| Crystal | Symmetry | Case | Functional | Remark | Result |
|---|---|---|---|---|---|
| NaGaVO4 | P2/c | - | r2SCAN+U | - | theoretical min. direct gap 1.10 eV |
| zinc-blende SnGe | - | - | r2SCAN+rVV10 | only rough, in a semimetal | intermediate-to-maximum principal plasma frequency ratio 1 |
| LiMnVO4 | Cmcm | - | Boltzmann equation in the hybrid HSE06 | - | ratio of coherences' conductivity κ_C to total lattice thermal conductivity at 300 K (Boltzmann equation, HSE06) 8.89 %; mean ratio of phonon linewidth to phonon frequency at 300 K from the Boltzmann equation with HSE06 force constants 5.36 % |
| Zn3BeS4 | I-42m | (102) surface | r2SCAN+rVV10 | - | ionization potential 6.45 eV |
| AgZn2InS4 | I-42m | - | HSE06 hybrid DFT | - | phonon thermal conductivity in the direction of highest conductivity at 300 K from HSE06 Boltzmann transport calculations 5.03 W m-1 K-1 |
| Nd2Zn6Ge3 | P-62m | - | r2SCAN meta-GGA | - | modulus of rigidity (G) 58 GPa; elastic modulus (E) 142 GPa |
| In5Se8 | F-43m | - | r2SCAN+rVV10 | the magnetic order is undecided | largest atomic magnetic moment 0.07 Bohr magnetons; saturation magnetic polarisation J_s 0.02 T; absolute value of the spin polarization at E_F 21 % |
| Na2HgGeTe4 | I-42m | - | HSEsol | - | theoretical min. direct gap 0.50 eV; ρ 5.93 g/cm3; E_compound − E_competing phases 26 meV/atom |